According to r2SCAN with HSE06 band edges, chlorine at an interstitial site (Cl_i) in c-indium sesquioxide (remark: further charges may be stable) has a (+1/+3) level relative to the valence band maximum of 0.48 eV, a (+1/+3) level's depth below the conduction band minimum of 2.11 eV, a (0/+1) level relative to the valence band maximum of 1.72 eV, a (0/+1) level's depth below the conduction band minimum of 0.88 eV, a (−1/0) level relative to the valence band maximum of 1.81 eV and a (−1/0) level's depth below the conduction band minimum of 0.79 eV. At the HSE level, a fluorine dopant on an oxygen site (FO) in C11H10O3 (space group P21, #4) (2a site at (0.13, 0.5, 0.02)) shows a (0/+1) level relative to the valence band maximum of 0.54 eV and a (0/+1) level's depth below the conduction band minimum of 2.10 eV.